DFT results

## m-zirconia, point defect Ru_Zr
r²SCAN results
Bader charge of the Ru atom (defect charge +4): 2.37 e
Bader charge of the Ru atom (defect charge +3): 2.31 e
Bader charge of the Ru atom (defect charge +2): 2.24 e
Bader charge of the Ru atom (defect charge +1): 2.16 e
Bader charge of the Ru atom (defect charge 0): 1.89 e
Bader charge of the Ru atom (defect charge -1): 1.57 e

## perovskite-phase BaTiO3, (111) film at +2% biaxial strain, space group Cm, pseudocubic axes a ≤ b ≤ c
PBEsol results
remark: not checked against measurements
lattice constant a: 4.022 Å
lattice constant b: 4.042 Å
lattice constant c: 4.042 Å
volume per formula unit: 65.68 Å³
mean bond angle at the anions that join octahedra: 170.4 degrees
largest deviation of a cell angle from 90°: 1.1 degrees

## intermetallic Pt2Al3 (space group P-3m1, #164), Al lattice sites left vacant at random, 6.0 defects per 100 lattice sites, i.e. 10% of the Al sublattice, static lattice, directionally averaged
PBEsol + Kubo-Greenwood results
remark: not checked against measurements; spin-orbit coupling, which is left out, would probably raise it
residual resistivity: 45.4 μΩ cm
residual resistivity per defect concentration: 7.6 μΩ cm per % of sites

## tetragonal (P42/nmc) ZrO2 with Y on 12.5% of the cation sites and compensating vacancies on 3.12% of the O sites, stress-free, one quasi-random Zr28Y4O62 cell
PBEsol results
shortest edge of the pseudocubic cell: 5.110 Å
middle edge of the pseudocubic cell: 5.112 Å
longest edge of the pseudocubic cell: 5.138 Å

## low-density amorphous InGaZnO4 (5.53 g/cm³), In atom (neighbours O at 2.10, 2.12, 2.14, 2.22, 2.36 and 2.46 Å; nearest metal Zn at 3.07 Å; 3.0 Å from the defect) at an O vacancy (charge +2; the missing O was bonded to 2 In and 1 Ga; nearest metals In at 2.5 Å, Ga at 3.0 Å, In at 3.0 Å, Zn at 3.1 Å and In at 3.3 Å)
HSE06 on r2SCAN geometries results
remark: such values missed their lab check, which had only other elements; a learned potential made the glass
quadrupole coupling C_Q of ¹¹⁵In: 303 MHz
field-gradient asymmetry η: 0.07

## wurtzite aluminum nitride (space group P6_3mc, #186), point defect Si_N, overall spin moment 1 μB when the defect charge is +4, 2 μB when it is +3
DD-r2SCAN results
remark: it has rearranged away from the named sites; one charge is never the lowest (negative U); an unsure charge correction; such values missed their lab check
relaxation energy (charge +4, from the geometry of charge +3): 1.33 eV
relaxation energy (charge +3, from the geometry of charge +4): 2.10 eV

## InCl3 on an amorphous HfO2 film surface with [OH] = 6.7 nm⁻², associative (non-dissociative) adsorption at 0.84 nm⁻²
r2SCAN+rVV10 results
remark: one small patch, and a learned potential made the glass
deformation energy of the surface: 1.87 eV
deformation energy of the adsorbate: 1.50 eV
interaction energy of the deformed adsorbate and surface: -5.81 eV
nonlocal dispersion term of the adsorption energy: -0.50 eV
zero-point energy change on adsorption: 0.04 eV
highest harmonic wavenumber of the adsorbate: 316 cm-1

## sapphire (alumina), C_Al–V_Al, charge -1, spin 1/2, about C1 symmetry, nucleus: Al with 6 O at 1.89 to 1.95 Å, part of the defect, 5.84 Å from the atom with the most spin
HSE06 results
remark: the isotropic part lacks core polarization
principal ²⁷Al hyperfine value (smallest in size): -0.09 MHz
principal ²⁷Al hyperfine value (middle in size): -0.11 MHz
principal ²⁷Al hyperfine value (largest in size): 0.20 MHz

## solution-phase reaction NH2OH + Si(OH)3(SiH3) → Si(OH)3(ONH2) + SiH4 (solvent: water), solutes in molecular (undissociated) form, 1 M in pure water, implicit solvation only
PBE0-D3(BJ)/SMD//B3LYP-D4 results
remark: checked against only a few measurements
Gibbs energy of reaction at 25 °C: -94.3 kJ/mol

## In-Ga-Zn oxide (amorphous, 2:1:2 metal atomic ratio), O atom (bonded to 1 In and 3 Zn; 3.88 Å from the defect) at interstitial H (charge -1; as a hydroxyl; nearest metals Ga at 2.4 Å, Zn at 2.4 Å, Zn at 2.6 Å, Zn at 2.7 Å and Zn at 2.9 Å)
LAK on r2SCAN geometries results
remark: such values missed their lab check; a learned potential made the glass; metals trap two of the electrons, and in HSE06 such forms are almost never as stable as charge +1; includes a lasting rearrangement of the glass
quadrupole coupling C_Q of ¹⁷O: -2.29 MHz

## Hf0.5Zr0.5O2 in the tetragonal P42/nmc structure with Al replacing 3.12% of the cations and F replacing 1.56% of the anions, zero stress, one Zr16Hf15AlO63F special quasirandom structure (SQS)
r2SCAN+rVV10 results
remark: this method missed its lab check
energy relative to the polar Pca21 phase: 39.1 meV per formula unit

## Ca and Ti co-doped wurtzite AlN (8.33% and 8.33% of cation sites, respectively), (0001) epitaxial film, +1% biaxial strain, alloy modeled by one Al40Ca4Ti4N48 SQS
r²SCAN results
remark: the same calculation in r2SCAN+rVV10 missed its lab check
electromechanical coupling kt²: 10.9 %

## rhodium (Rh) (space group Fm-3m, #225), Mg_Rh at the 1/2⟨110⟩ edge dislocation, b = 1/2⟨110⟩, line direction ⟨112⟩, slip plane (111), defect spacing of 9.3 Å along the line
RPBE on PBEsol geometries results
remark: the same calculation in r2SCAN missed its lab check in other metals
binding energy to the dislocation (positive if they attract): 0.45 eV

## In-Ga-Zn oxide (amorphous, 1:3:6 metal atomic ratio), Ga atom (with a share of the trapped electrons; neighbours O at 1.86, 1.89 and 1.97 Å; nearest metal Ga at 2.58 Å; 1.31 Å from the defect) at an O vacancy (charge 0; the missing O was bonded to 2 Ga and 1 Zn; nearest metals Ga at 1.3 Å, Ga at 1.3 Å, Zn at 3.0 Å, Zn at 3.0 Å and Zn at 3.5 Å)
r²SCAN results
remark: a learned potential made the glass; includes a lasting rearrangement of the glass
gain of s electrons in the atom's sphere (relative to the same atom without the defect): 0.07

## I–Hg pair (neutral atoms, isolated), lowest electronic state found, head-on collision, vs. center-of-mass energy
scalar-relativistic MP2 results
remark: not checked against measurements
distance of closest approach (at 1000 eV): 0.782 Å
distance of closest approach (at 3000 eV): 0.574 Å

## Li2PtSb (space group F-43m), r2SCAN structure
LAK + Boltzmann transport with a constant mean free path results
remark: not checked against measurements
transverse orbital magnetoresistance Δρ/ρ (averaged over three axes, with field times mean free path at 100 T nm): 0.55 %
transverse orbital magnetoresistance Δρ/ρ (averaged over three axes, with field times mean free path at 1000 T nm): 18 %
longitudinal orbital magnetoresistance Δρ/ρ (averaged over three axes, with field times mean free path at 100 T nm): 0.55 %
longitudinal orbital magnetoresistance Δρ/ρ (averaged over three axes, with field times mean free path at 1000 T nm): 16 %

## β-silicon nitride, Ge_Si–V_N, N site, CN = 3 (Si), d_avg = 1.74 Å, M = 1 μB (q = -2), 0 μB (q = -3), metastable at q = -2
r²SCAN results
remark: it has rearranged away from the named sites; such energies were too low in their lab check
vertical emission energy if radiative (electron capture at charge -2): 0.44 eV
vertical photoionization energy (electron release from charge -3): 2.49 eV
vertical emission energy if radiative (hole capture at charge -3): 2.49 eV
vertical photoionization energy (hole release from charge -2): 4.55 eV

## gallium nitride (GaN) (space group P6_3mc, #186), substitutional Si on the Ga site at a pure-screw threading dislocation (b = c), screw dislocation, b = [0001], line parallel to b, lowest-energy core configuration found, 1 defect per 10.4 Å of dislocation length
HSE06 on r2SCAN geometries results
remark: the same calculation in r2SCAN missed its lab check in Si
binding energy to the dislocation (positive if they attract, Fermi level 1.36 eV above the valence band): 0.48 eV
binding energy to the dislocation (positive if they attract, Fermi level 3.07 eV above the valence band): 1.35 eV

## N vacancy near the SiO2/Si3N4 interface, distance to interface 2 = 6.2 Å, in a-Si3N4, Si coordination number 3
HSE06 results
remark: one site in one model; a metastable level; this method missed its lab check; includes rebonding
vertical level above valence band of amorphous Si3N4 (charge -2 to -1): 1.44 eV
relaxation energy after the vertical transition (charge -2 to -1): 1.84 eV
mass-weighted displacement ΔQ between the charge states (-1/-2): 13.2 amu^½ Å

## rutile-structured TiO2 with 1 indium substituted for titanium and 1 interstitially incorporated lithium per 8 formula units, most stable of the configurations considered, sp. gr. P1, a ≤ b (ideal rutile axes), single domain at 0 K, cell fixed at its stress-free shape and volume
PBEsol results
remark: the same calculation in r2SCAN+rVV10 missed its lab check; functionals disagree on how polar it is; the cell is polar, so this may be a frozen ferroelectric's response; undoped rutile TiO2 comes out much too soft
mean static permittivity: 80.3
static permittivity along a: 67.4
static permittivity along b: 83.3
static permittivity along c: 90.2

## gas-phase reaction Rh(Me-amd)(C2H4)2 + NH3 → Rh(NH2)(C2H4)2 + HMe-amd, Me-amd: N,N'-dimethylacetamidinato
transition-state theory on CCSD(T)//PBE0-D3(BJ) results
remark: not checked against measurements; the saddle lies below the separated products; the barrier from the reactants' complex may be much higher
log10 of the rate per molecule in s⁻¹ under 100 Pa of the co-reactant (200 °C): -6.9
log10 of the rate per molecule in s⁻¹ under 100 Pa of the co-reactant (300 °C): -4.1
log10 of the rate per molecule in s⁻¹ under 100 Pa of the co-reactant (400 °C): -2.2

## Ne–V pair (neutral atoms, isolated), lowest-energy electronic solution found
scalar-relativistic r2SCAN results
highest occupied orbital energy (0.125 Å apart): -5.00 eV
highest occupied orbital energy (0.15 Å apart): -4.88 eV
highest occupied orbital energy (0.2 Å apart): -3.01 eV
highest occupied orbital energy (0.25 Å apart): -2.67 eV
highest occupied orbital energy (0.3 Å apart): -2.81 eV
highest occupied orbital energy (0.35 Å apart): -3.08 eV

## ligand-exchange pathway from SiCl(CH3)3 + AlH3 to SiH(CH3)3 + AlH2Cl in the gas phase
transition-state theory with Eckart tunneling on ωB97M-V//ωB97X-D3(BJ) results
remark: not checked against measurements
log10 of the reaction probability per collision (100 °C, high-pressure limit): -6.3
log10 of the reaction probability per collision (200 °C, high-pressure limit): -6.0
log10 of the reaction probability per collision (300 °C, high-pressure limit): -5.7
log10 of the reaction probability per collision (400 °C, high-pressure limit): -5.5

## Ru–Sb pair (neutral atoms, isolated), lowest-energy electronic solution found, classical scattering integral over the repulsive part of the pair potential, energy as ECM
scalar-relativistic MP2 results
remark: not checked against measurements
momentum-transfer cross section (at 100 eV): 5.31 Å²